Simulation summary

- non-crystalline InGaZnO₄, O atom (neighbours Ga at 1.79 Å (which has 3 O), Zn at 1.93 Å (4 O), Zn at 2.08 Å (3 O); 2.2 Å from the defect) at an O vacancy holding one H (charge 0; as H on metal; the missing O was bonded to 2 Ga and 2 Zn; nearest metals Zn at 1.7 Å, Zn at 2.0 Å, Ga at 2.2 Å, Ga at 2.4 Å and Zn at 3.4 Å): LAK on r²SCAN geometries (remark: not checked against measurements; a learned potential made the glass; this form is never the stable one in HSE06) ¹⁷O a_iso -41.5 MHz, smallest-magnitude ¹⁷O A-tensor principal component -26.2 MHz, ¹⁷O HFC tensor principal value of intermediate magnitude -26.6 MHz, principal ¹⁷O hyperfine coupling constant of largest magnitude -71.6 MHz